Simulation summary

cubic boron monoarsenide (BAs) [F-43m, no. 216], decohesion between adjacent (111) planes, cleaved between atomic layers 2.07 Å apart, one surface B-terminated and the other As-terminated by r²SCAN → density of broken bonds 10.1 per nm², longitudinal elastic stiffness along the plane's normal 348 GPa
RuO2 [P42/mnm], cleavage on the (100) plane, rutile-type structure, cut between atomic planes 0.50 Å apart, with O outermost on both sides by r²SCAN → density of broken bonds 14.4 per nm², longitudinal elastic stiffness along the plane's normal 325 GPa
hexagonal tantalum(III) nitride (TaN) [P-62m, no. 189], decohesion between adjacent (0001) planes, ε phase, cleaved through an atomic plane whose atoms are split between the two halves, N-terminated on one side and Ta+N-terminated on the other by r²SCAN (remark: this cut was chosen for its relaxed work, and a flat one may break fewer bonds) → density of broken bonds 29.9 per nm²